Simulation summary

SCAN gives the Sb_W defect (site 2 of 2) in hexagonal W₃MoSe₈ (P6̄m2) (1 in 9) a computed gap between the highest occupied and lowest unoccupied levels of 0.000 eV.

PBEsol predicts that a neutral Ge vacancy (site 6 of 7) in SnGe7 (P3m1) (32-atom cell) has a computed gap between the highest occupied and lowest unoccupied levels of 0.000 eV.

PBE+D3(BJ) gives the As_S defect (site 1 of 2) in trigonal ZrSnS₂Se₂ (P3m1) (12.5% As) a computed gap between the highest occupied and lowest unoccupied levels of 0.000 eV.

HSE06 gives HfPdSi (Pnma) a computed gap between the highest occupied and lowest unoccupied levels of 0.000 eV.

PBE gives the Ge_Si× defect in trigonal Ge₅Si (P3m1) (24-atom cell) a computed gap between the highest occupied and lowest unoccupied levels of 0.000 eV.

WC gives the S_P defect (next to 1 Al and 3 Ga) in trigonal Ga₂AlP₂Sb (P3m1) (1 in 8) a computed gap between the highest occupied and lowest unoccupied levels of 0.000 eV.

HSE06 predicts that the Vac_Se× defect in trigonal Mo₂S₂SeTe (P3m1) (24-atom cell) has a computed gap between the highest occupied and lowest unoccupied levels of 0.000 eV.

HSE06 predicts that the Pbᵢ× defect in monoclinic Pb₇S₂Te₅ (C2/m) (42-atom cell) has a computed gap between the highest occupied and lowest unoccupied levels of 0.190 eV.

PBE+D3(BJ) predicts that Sb substituting for Mo in WMoSe4 (P-1) (1 in 4) has a computed gap between the highest occupied and lowest unoccupied levels of 0.000 eV.

optB88-vdW predicts that InGaSeTe (P-6m2) (under -0.5% of biaxial strain in the (0001) plane (on the ordered crystal's own axes)) has a computed gap between the highest occupied and lowest unoccupied levels of 0.046 eV.

PBEsol predicts that monoclinic Sc₂Y₃AlN₆ (P2/m) has a computed gap between the highest occupied and lowest unoccupied levels of 0.137 eV.

rev-vdW-DF2 gives the As_Te defect (site 2 of 3) in trigonal WMoSeTe₃ (P3m1) (16.7% As) a computed gap between the highest occupied and lowest unoccupied levels of 0.000 eV.

HSE06@PBE predicts that the Hᵢ× defect in rhombohedral Pb₂HfZrO₆ (R3m) (30-atom cell) has a computed gap between the highest occupied and lowest unoccupied levels of 1.046 eV, a net spin magnetic moment per cell of 1 μB and a maximum local spin moment of 0.153 μB.

LDA gives the Sn_Sb defect (site 2 of 3) in trigonal GeBiSb₃Se₇ (P3m1) (1 in 12) a computed gap between the highest occupied and lowest unoccupied levels of 0.000 eV.

PBE predicts that the Si_P defect in rhombohedral Zn₂PBr (R3m) (under +1% of biaxial strain in the (0001) plane (on the ordered crystal's own axes), 1 in 7) (remark: doubtful: the moment doesn't fit the electron count, so bands are partly filled on this k-mesh) has a computed gap between the highest occupied and lowest unoccupied levels of 0.000 eV.

r2SCAN predicts that the As_Si defect (site 2 of 2) in silicon-XII (1 in 32) has a computed gap between the highest occupied and lowest unoccupied levels of 0.000 eV.

HSE06 gives the C_N defect (site 3 of 3) in trigonal YSc₂N₃ (P3̄m1) (16.7% C) a computed gap between the highest occupied and lowest unoccupied levels of 0.000 eV.

LDA gives rhombohedral Cd₃Hg₂S₃Se₂ (R3m) a computed gap between the highest occupied and lowest unoccupied levels of 0.000 eV.

HSE06@PBE gives the N_O defect (site 2 of 3) in theta-alumina (C2/m) (16.7% N) a computed gap between the highest occupied and lowest unoccupied levels of 2.356 eV, a net spin magnetic moment per cell of 1 μB and a maximum local spin moment of 0.276 μB.

PBE+D3(BJ) predicts that a neutral Te interstitial in BiSbSeTe2 (R3m) (35-atom cell) has a computed gap between the highest occupied and lowest unoccupied levels of 0.000 eV.

HSE06 predicts that a neutral F vacancy in rutile FeF2 (P42/mnm) (24-atom cell) has a computed gap between the highest occupied and lowest unoccupied levels of 1.640 eV, a net spin magnetic moment per cell of 1 μB and a maximum local spin moment of 3.793 μB.

r2SCAN gives the Pb_In defect in rhombohedral InAlAs₂ (R3m) (under -1.2% of biaxial strain in the (0001) plane ({111} on the underlying cubic axes), 1 in 7) a computed gap between the highest occupied and lowest unoccupied levels of 0.000 eV.

PBEsol+D3(BJ) gives the As_In× defect in cubic In₄SbAs₃ (P4̄3m) (32-atom cell) a computed gap between the highest occupied and lowest unoccupied levels of 0.151 eV.

PBEsol+D3(BJ) predicts that the Vac_S× defect in cubic lithium sulfide (48-atom cell) has a computed gap between the highest occupied and lowest unoccupied levels of 2.133 eV.

WC gives rhombohedral IrCo₃Si₄ (R3) a computed gap between the highest occupied and lowest unoccupied levels of 0.000 eV.

LDA gives a neutral As-on-In antisite in InGaPAs (P3m1) (36-atom cell) a computed gap between the highest occupied and lowest unoccupied levels of 0.000 eV.

HSE06@PBE predicts that rhombohedral Sb₂Se₂Te (R3m) (remark: doubtful: the step to a band edge, which was taken from another method's bands, may not hold here) has a computed gap between the highest occupied and lowest unoccupied levels of 0.196 eV.

PBEsol+D3(BJ) predicts that the Sr_La defect in tetragonal LaAlTe₃ (I4̄m2) (1 in 5) has a computed gap between the highest occupied and lowest unoccupied levels of 0.000 eV.

GFN1-xTB (tight binding) predicts that the P_Si defect (site 5 of 6) in monoclinic Ge₅Si₃ (Cm) (16.7% P) has a computed gap between the highest occupied and lowest unoccupied levels of 0.000 eV.

vdW-DF-cx gives the Vac_Sn× defect (site 2 of 3) in monoclinic Sn₃Ge₆Si (Cm) (30-atom cell) a computed gap between the highest occupied and lowest unoccupied levels of 0.000 eV.

PBE+D3 gives the P_Te defect (next to 3 Sb) in rhombohedral BiSbTe₃ (R3̄m) (5.56% P) a computed gap between the highest occupied and lowest unoccupied levels of 0.000 eV.

LDA predicts that triclinic Sb₂SeTe₂ (P1) has a computed gap between the highest occupied and lowest unoccupied levels of 0.103 eV.